DFT results

tungsten on the hafnium site near the a-HfO2/1L-WSe2 interface (2.7 Å from interface 1 in a-HfO2, coordinated by 7 O) was studied in HSE06+D3(BJ) (remark: one site in one model; shallow levels aren't counted), where its equilibrium charge state at E_F = E_VBM of monolayer WSe2 equals 2 e and its ground-state defect charge q with ε_F at the monolayer WSe2 conduction-band minimum equals 0.00 e.